Simulation summary

When the removal of one surface atom as YBr3(g) on bixbyite-type Y$_2$O$_3$(111) with 4.6 HBr per nm² adsorbed on the clean surface (1.94 nm² cell) is calculated with r²SCAN+rVV10 (remark: not checked against measurements; a rebuilt layer, which a real surface needn't reach; an upper bound), the energy cost of removal at the easiest site found, with any ligands abstracted from the surface is 6.84 eV. We ran r²SCAN-D4/SMD//B3LYP-D4 on Ge–Si bond cleavage in Ge(SiH$_3$)$_3$-SiH$_3$ (a cluster model of SiGe) by aqueous F⁻ in the presence of NH$_4$⁺ (3 further explicit waters, etchant at 1 mol/L, its parts already together, direct path with no adduct) (remark: this method missed its lab check) and found that its reactant-complex free energy at 25 °C, referenced to the free reactants is 31.0 kJ mol⁻¹, its Gibbs energy of the first transition state relative to the separated reactants (Ge-F forms, Ge-O forms and Ge-Si breaks, 25 °C) is 198.0 kJ/mol, its intermediate free energy referenced to the free reactants (bond broken, entering group bonded to the centre, 25 °C) is 188.9 kJ mol⁻¹, its Gibbs free energy change from the isolated reactants to the second transition state (hydrogen transfer) at 25 °C is 192.1 kJ mol⁻¹ and its Gibbs free energy change from the separated reactants to the product complex at 25 °C is 81.8 kJ mol⁻¹.